DFT results

When EuGe2-type SrGe2 (r2SCAN lattice parameters and atomic positions) is calculated with HSE06 + Boltzmann transport with a constant mean free path (remark: the same calculation in r2SCAN missed its lab check; the mean Hall coefficient's sign depends on the scattering that is assumed; so anisotropic that a polycrystal's value can lie far from the mean), the initial slope dρ_H/dB of the ordinary Hall resistivity for B ∥ a at 295 K (negative if electron-like) is -11.0 ×10⁻¹⁰ m³/C, the low-field ordinary Hall coefficient R_H at 295 K for B ∥ c is -37.9 ×10⁻¹⁰ m³/C and the ordinary Hall coefficient R_0 in the weak-field limit at 295 K, averaged over directions (negative for electron-like carriers) is -20.0 ×10⁻¹⁰ m³/C.
We ran r2SCAN on a Zn atom (bonded to 5 O at 2.02 to 2.24 Å) in amorphous In-Ga-Zn oxide (In:Ga:Zn = 2:2:1) (defect-free, quenched sample 1) (remark: such values missed their lab check; a learned potential made the glass) and found that its ⁶⁷Zn quadrupole coupling constant (C_Q) is 10.5 MHz and its EFG asymmetry parameter η is 0.48.
We ran RPBE on an adsorbed titanium cluster of 6 atoms on clean TiN(100) (most stable structure located, not reacted with the substrate) (remark: the same calculation in r2SCAN+rVV10 missed its lab check; a larger cell may hold a lower, longer shape; its magnetic state differs between methods) and found that its −E_form per atom of the adsorbed cluster, relative to isolated adatoms (positive = stable) is 1.42 eV, its adatom detachment energy (one atom, final state an isolated adatom) is 2.05 eV, its E_f/atom, referenced to the bulk metal is 0.94 eV, its binding energy per atom relative to free atoms (positive = bound) is 3.88 eV, its energy to split into supported clusters of 4 and 2 atoms is 1.87 eV and its energy to split into supported clusters of 3 and 3 atoms is 2.91 eV.
When the reaction CH3C(C)CH* → CH3CC* + CH* on Mo(110) is calculated with rev-vdW-DF2, the C–C distance at the transition state (breaking bond) is 1.89 angstrom, the magnitude of the imaginary frequency at the transition state in the rigid-slab approximation is 356 1/cm, the net QTAIM charge on the adsorbate in the transition state is -1.84 e and the ZPVE correction to the forward barrier height is -0.06 eV.
When the reaction cyclo[C(C(C)(CH3))CHCHC(CH2)CHCH]* → cyclo[C(C(C)(CH3))CHCHC(CH)CHCH]* + H* on Ru(10-11) is calculated with harmonic transition-state theory on RPBE//rev-vdW-DF2, the log10 k_f(200 °C) in s⁻¹ is 7.9, the log10 k_f(300 °C) in s⁻¹ is 8.8, the log10 k_f(400 °C) in s⁻¹ is 9.4 and the 300 °C reverse rate constant per site at unit coverages, log10(k/s⁻¹) is 8.2.
When the aqueous conversion of [Sr(C5H7O2)(H2O)6]⁺ (dodecahedral, singlet, ligand bound by 2 carbonyl O) to [Sr(C5H7O2)(H2O)7]⁺ (tricapped trigonal prismatic, singlet, ligand bound by 2 carbonyl O) (balanced by liquid water; ligand, in any protonation state: acetylacetonate) is calculated with r2SCAN-D4/SMD//B3LYP-D4 with no outer waters (remark: not checked against measurements), the standard ΔG at 25 °C is 7.9 kJ mol⁻¹.
When one F atom replacing one O atom in amorphous In-Ga-Zn oxide (In:Ga:Zn atomic ratio 4:1:1) (charge -1, as a fluoride ion, with two electrons trapped near it, with F bonded to In at 2.21 Å, In at 2.26 Å, In at 2.35 Å) is calculated with r2SCAN (remark: a learned potential made the glass; in a larger cell the conduction band may take its electrons), the harmonic frequency of the defect's highest localized mode with the host clamped is 331 1/cm and the Bader partial charge on that fluorine is -0.81 e.
When SnO2 (P42/mnm) with Mo on 4.17% of the Sn sites (1.1×10²¹ cm⁻³) (periodic array of neutral dopants, at the undoped r2SCAN lattice, no spin-orbit coupling) is calculated with r2SCAN (remark: the same calculation in HSE06 missed its lab check; dopant states pin the Fermi level, so the carrier count is an estimate), the Fermi level position with respect to the valence band edge (E_F − E_v) is 2.205 eV and the increase in the optical gap ΔE_g,opt is 0.456 eV.
When the isolated neutral Si–Ar diatomic system (lowest unrestricted SCF solution located) is calculated with scalar-relativistic r2SCAN, the number of unpaired electrons (n_α − n_β) at r = 0.9 Å is 2, the number of unpaired electrons (n_α − n_β) at r = 1 Å is 2, the number of unpaired electrons (n_α − n_β) at r = 1.1 Å is 2, the number of unpaired electrons (n_α − n_β) at r = 1.2 Å is 2, the number of unpaired electrons (n_α − n_β) at r = 1.3 Å is 2 and the number of unpaired electrons (n_α − n_β) at r = 1.4 Å is 2.
When the aqueous SiF3-OSi(OH)3 + HF + H3O⁺ reaction (Si–O cleavage, SiO2 cluster model) (1 M pre-complexed etchant, +3 explicit H2O, associative route) is calculated with r2SCAN-D4/SMD//B3LYP-D4 (remark: this method missed its lab check), the ΔG‡ at 25 °C (maximum rise in G from the reactants or any prior minimum) is 39.4 kJ mol⁻¹ and the log10 of the Eyring rate constant per bond (s⁻¹) at 25 °C and 1 M preassociated etchant is 5.9.
We ran PBEsol on monoclinic (P21/c) Hf0.5Zr0.5O2 with Gd on 3.12% of the cation sites and F on 1.56% of the anion sites (stress-free, one quasi-random Zr16Hf15GdO63F cell) (remark: not checked against measurements) and found that its minimum pseudocubic lattice parameter is 5.128 angstrom, its intermediate pseudo-cubic cell parameter is 5.203 angstrom and its long-axis lattice parameter of the pseudocubic cell is 5.295 angstrom.
We ran RPBE-D3//r2SCAN+rVV10 on H2O adsorbate on an AlN(10-10) slab whose top Al each carry one F and whose top N each carry one H (molecular adsorbate, areal density 1.08 nm⁻²) (remark: not checked against measurements) and found that its adsorption energy (negative if bound) is -0.58 eV.
We ran r2SCAN on the (-311) twin grain boundary of β-Ga2O3 (remark: not checked against measurements) and found that its work of separation relative to the crystal's relaxed free surfaces is 2.56 J/m2 and its work of cohesion of the perfect crystal across the grain-boundary planes is 3.58 J/m2.
When one Ga atom on free-standing graphene with a single C vacancy (at the transition state for passing through) is calculated with r2SCAN+rVV10 (remark: the spin state depends on the k-mesh), the local magnetic moment on the Ga atom from Hirshfeld partitioning is 0.07 Bohr magnetons and the total magnetisation is 1 Bohr magnetons.
When Sb_5 cluster supported on a WSe2 monolayer (no chemical reaction with the support) is calculated with PBEsol (remark: the same calculation in r2SCAN+rVV10 missed its lab check), the energy of the heaped or upright form less the flat-lying form is -1.03 eV.
We ran DD-PBE0 on interstitial O in amorphous In-Ga-Zn oxide (In:Ga:Zn = 10:1:1) (at a site where it rests at charge 0 as a peroxide ion, with O bonded to Zn at 2.00 Å, In at 2.14 Å, and O bonded to In at 2.17 Å, In at 2.41 Å, Fermi level at the conduction band minimum, against ½O2) (remark: a learned potential made the glass; not checked against measurements, and a related check on crystals missed; a single hole may be bound too weakly; one site in one model; a lower form of another sort isn't counted) and found that its defect formation energy, q = -1 is 0.20 eV.
When a pair made of substitutional oxygen on the carbon site and a vacant silicon site (O_C–Va_Si) in zincblende SiC (3C polytype, charge -1, spin 1/2, about Cs symmetry, nucleus: C with 3 Si at 1.83 Å, with the most spin) is calculated with HSE06, the smallest-magnitude principal value of the ¹³C hyperfine tensor is 73.4 MHz, the A(¹³C) principal value (second largest in magnitude) is 73.7 MHz, the principal ¹³C hyperfine coupling constant of largest magnitude is 247 MHz and the core spin-polarisation contribution to the ¹³C Fermi contact term is -66.0 MHz.
We ran HSE06 on r2SCAN geometries on an O atom (bonded to 1 In and 3 Zn; 3.61 Å from the defect) at an O vacancy holding two H (charge +2; as one H on metal and a hydroxyl; the missing O was bonded to 2 In and 2 Zn; nearest metals In at 2.0 Å, Zn at 2.1 Å, In at 2.7 Å, Zn at 3.3 Å and Zn at 3.4 Å) in amorphous oxide of In and Zn in the atomic ratio 2:1 (remark: such values missed their lab check; a learned potential made the glass) and found that its ¹⁷O C_Q is 2.69 MHz.
We ran HSE06 on r2SCAN+rVV10 geometries on orthorhombic Pca2_1 HfO2 with Y and Ti on 6.25% and 3.12% of the cation sites and compensating V_O on 1.56% of the O sites (stress-free boundary conditions, one quasirandom Hf29Y2TiO63 simulation cell, whole-cell polarization switching that swaps polar and spacer layers) (remark: not checked against measurements; may be too low, as this method's own top may lie elsewhere; another path to the same state is lower) and found that its polarization reversal barrier is 45.5 meV per formula unit.
We ran RPBE on r2SCAN geometries on vacancy-assisted copper migration in W2C in P-31m, #162 (replacing tungsten, with a tungsten-site vacancy as its partner) (remark: the same calculation in r2SCAN missed its lab check) and found that its Q at fixed vacancy concentration is 2.66 eV.
We ran rev-vdW-DF2 on CH3CH2CH2_ads → CH3CHCH2_ads + H_ads on aluminum-terminated theta-phase CuAl2(001) (remark: this method missed its lab check) and found that its activation barrier relative to the adsorbed reactant is 1.07 eV.
When MeSO3H adsorbed on hydroxylated monoclinic HfO2(-111), with 2.3 terminal OH and 2.3 bridging OH per nm² (coverage 0.76 per nm², intact) is calculated with r2SCAN+rVV10 (remark: not checked against measurements; at best metastable, as a reacted form is lower in r2SCAN+rVV10), the adsorption energy (negative if bound) is -1.58 eV.
We ran ωB97X-D3(BJ) on gaseous MoCl(CO)3⁺ (triplet, cation of: tricarbonylchloromolybdenum) and found that its lowest CO ligand spin population (Hirshfeld) is 0.11 and its highest integrated spin density on one carbonyl ligand (Hirshfeld partitioning) is 0.20.
When the aqueous cleavage of the As-O bond of As(OH)2-OAs(OH)2 (a cluster model of the native oxide of a III-V compound of As) by H2O2 (keeping its O-O bond) (with 3 extra water molecules treated explicitly, 1 mol L⁻¹ etchant, direct pathway involving no adduct) is calculated with ωB97M-V/C-PCM//B3LYP-D4 (remark: this method missed its lab check; the change with temperature is unreliable; a lower path may exist), the log10 of the per-bond transition state theory rate in s⁻¹ at 80 °C in 1 M etchant is -1.3.